crystal; symmetry; system; theory; depth of empty surface states below the conduction band minimum [eV]; average surface stress (f_xx + f_yy)/2 (positive in tension) [N/m]
(1 0 2)-oriented Ba2CuF6 surface; I4/mmm; terminated by a half-occupied layer of F, with Ba beneath; r2SCAN meta-GGA; 0.44; 0.7
(0 1 0)-oriented ZnSiAsP surface; Cc; ZnAs-terminated, with SiP beneath; r2SCAN meta-GGA; 0.65; 0.8
(1 0 0)-oriented tungstia surface; P-42_1m; terminated by a half-occupied layer of O, with a half-occupied layer of O and W beneath; r2SCAN meta-GGA; 0.12; 3.7